{"compound": "quartz (silica)", "space_group": "P3₂21", "system": "carbon interstitial (Cᵢ), μ_tot(q = 0) = 0 μB, μ_tot(q = -1) = 1 μB", "method": "r2SCAN + one-dimensional multiphonon theory with HSE06 coupling", "remark": "one vibration describes it poorly; such values missed their lab check badly, and real capture can be far faster", "direct multiphonon-emission cross section for conduction-band electron capture at 300 K, q = 0 [cm²]": 2.8e-18}
{"compound": "GaN (gallium nitride)", "system": "substitutional silicon impurity at the nitrogen site (Si(N)), μ_tot(q = +3) = 0 μB, μ_tot(q = +2) = 1 μB", "method": "HISS + one-dimensional multiphonon theory with HSE06 coupling", "remark": "it has rearranged away from the named sites; one charge is never the lowest (negative U); the same atoms are lower as another defect; from an extrapolated curve; other routes probably dominate; such values missed their lab check badly, and real capture can be far faster", "direct multiphonon-emission cross section for conduction-band electron capture at 300 K, q = +3 [cm²]": 2.1e-24}